AlF6LiV in #163 (element: V) was studied in PBEsol+U+V, where its mean U_LR equals 6.40 eV, its mean linear-response V (metal–ligand) equals 1.61 eV and its PBEsol+U+V d-orbital weight at the VBM equals 85 %.